First-principles data

methylated amorphous SiO2 with 2.8 × 10¹⁴ Si-CH3/cm² and 1.4 × 10¹⁴ OH/cm² (SiOCH model), reaction [C4H12NSi]* + CoCp(CO)2 → [C4H12NSi]Co(C5H5)(CO)* + CO (CoCp(CO)2 = dicarbonyl(cyclopentadienyl)cobalt) at a full inhibitor layer of bis(dimethylamino)dimethylsilane (bound by SiMe2(NMe2)2 + H* → SiC4H12N* + C2H7N; 0.7 per nm²), supercell area 1.45 nm², p_gas = 10 Pa | transition-state theory on r2SCAN+rVV10 (remark: not checked against measurements; one patch of a glass that a learned potential made; the slab may have a lower form; with estimated vibrations) | log10 of the net rate per site in s⁻¹, ignoring competing reactions (150 °C) -15.4 | log10 of the net rate per site in s⁻¹, ignoring competing reactions (250 °C) -12.7 | log10 of the net rate per site in s⁻¹, ignoring competing reactions (350 °C) -10.8